DFT results

Within PET-OMat-S (machine-learned potential), GaCoMn2N (P4/mmm) (remark: without LO-TO splitting) is found to have a highest zone-center phonon of 609 cm⁻¹.